Computed values

At the PET-OMat-S (machine-learned potential) level, Ge3N8Si3 (P-6) (ε_biax = +3.6% in the (0001) plane) shows a volume of 12.3 Å³ per atom. According to PBEsol, Al3AsInN3 (P3m1) (ε_biax = +2% in the (0001) plane) has a volume of 14.6 Å³ per atom.